DFT (LDA) predicts that C14H12Cl6Si2 in P-1 has a calculated band gap of 4.1 eV.
HSE03+SOC gives trigonal ordered Mg₂SnS₀.₅Te₂.₅ in #156 (remark: doubtful: the gap is so narrow that the bands may be crossed or inverted) a calculated band gap of 0.1 eV.
DFT-PBEsol predicts that AgZnGa2 in Cmcm has a calculated band gap of 0.0 eV.
DFT-r2SCAN predicts that Mo4IrRhCu2 in P4/mmm (-1.5% biaxial strain in the (001) plane) has a calculated band gap of 0.0 eV.
DFT-HSE06 predicts that cubic Zn₄P₆N₁₂S in #217 (-3% [111] uniaxial strain) has a calculated band gap of 5.9 eV.
DFT-HSE06 gives hexagonal TlYbSe₂ in #194 (remark: doubtful: two programs disagree under PBEsol; 4f levels left out) a calculated band gap of 1.5 eV.
HISS+SOC predicts that tetragonal BePb₄S₃Se₂ in #139 has a calculated band gap of 1.4 eV.
DFT-HSE06 predicts that Cr2AlInSe6 in Cm (spins ferromagnetic) has a calculated band gap of 1.0 eV.
HSEsol gives rhombohedral AlInSe₃ in #160 a calculated band gap of 2.0 eV.
DFT-HSE06 predicts that cubic Rb₂MnFeC₆N₆ in #225 (+1% [111] uniaxial strain) (remark: doubtful) has a calculated band gap of 2.4 eV.
DFT-r2SCAN predicts that orthorhombic ordered SnS₀.₂Te₀.₈ in #44 has a calculated band gap of 0.2 eV.
optB88-vdW gives CSe2 in P42/mnm a calculated band gap of 2.0 eV.